Computed values

Si in Fd-3m, Cd on Si's site at the perfect 60° dislocation, Burgers vector 1/2⟨110⟩, line along ⟨110⟩, glide plane (111), core structure: glide set, with a 5/7 ring and its core atoms paired along the line, one defect per 15.4 Å of line by dielectric-dependent r2SCAN hybrid on r2SCAN geometries (remark: the same calculation in r2SCAN missed its lab check) → binding energy to the dislocation in charge state -1 (positive = attractive) 1.53 eV